Formula & Case & Method & Remark & Result \\
\hline
interstitial H near the interface of SiO2 on Si(001) under 1.5% biaxial tension & 8.2 Å into the Si from interface 1, bonded to 2 Si at charge +1, bonded to 1 Si at charge -1 & HISS & one site in one model; the same calculation in HSE06 missed its lab check & defect level (+1/-1) above E$_V$ of silicon 0.96 eV \\
V_O near an interface of HfO$_2$/SiO$_2$/Si(001) & 0.1 Å into the amorphous HfO2 from interface 2, the first interface of SiO2 with HfO2, at a site bonded to 2 Hf + 1 Si & TASK & one site in one model; the glass itself may hold the carrier; a nearby site is lower; a lower state of another sort isn't counted; the defect moves or rebonds away from this site; includes a wider rearrangement of the stack; not converged with the cell's size; a lower structure may be missing; the same calculation in HSE06 missed its lab check & defect level (+2/0) above E$_V$ of silicon 0.74 eV \\
interstitial H near the interface of HfO2 on Si(001) & 7.9 Å into the Si from interface 2, the lower (001) face of Si against HfO2, bonded to 2 Si at charge +1, bonded to 1 Si at charge -1 & HSE06 hybrid DFT & one site in one model; a metastable level; this method missed its lab check & defect level (0/-1) above E$_V$ of silicon 0.71 eV; thermodynamic transition level (0/-1), energy below the conduction band minimum of Si 0.41 eV; ε(0/-1) − E$_{VBM}$, a-HfO$_2$ 3.49 eV; E$_C$ − E$_t$ (0/-1, a-HfO$_2$) 2.07 eV \\
Si vacancy defect near the (001) Si/Si$_3$N$_4$ interface & 1.1 Å into the Si from interface 2, at a site bonded to 2 N + 2 Si & HSE06 hybrid DFT & one site in one model; includes a wider rearrangement of the stack; this method missed its lab check & defect level (+2/-1) above E$_V$ of silicon 0.65 eV; thermodynamic transition level (+2/-1), energy below the conduction band minimum of Si 0.47 eV; ε(+2/-1) − E$_{VBM}$, a-Si$_3$N$_4$ 2.08 eV; E$_C$ − E$_t$ (+2/-1, a-Si$_3$N$_4$) 2.37 eV; defect level (-1/-2) above E$_V$ of silicon 0.87 eV; thermodynamic transition level (-1/-2), energy below the conduction band minimum of Si 0.26 eV \\
V_N defect in the interface region of Si$_4$O$_5$N$_2$ on Si(001) & z = 4.1 Å into a-Si$_4$O$_5$N$_2$ (z = 0 at interface 1), bonding neighbors: 3 Si & TASK & one site in one model; one charge is only metastable; the defect moves or rebonds away from this site; the same calculation in HSE06 missed its lab check & defect level (0/-1) above E$_V$ of silicon 1.35 eV \\
an O vacancy near the interface of Hf0.5Zr0.5O2/SiO2 on Si(001) & 2.8 Å into the amorphous Hf0.5Zr0.5O2 from interface 3, the second interface of SiO2 with Hf0.5Zr0.5O2, at a site bonded to 1 Hf + 3 Zr & TASK & one site in one model; a metastable level in HSE06; the defect moves or rebonds away from this site; a lower structure may be missing; the same calculation in HSE06 missed its lab check & defect level (+2/+1) above E$_V$ of silicon 0.77 eV \\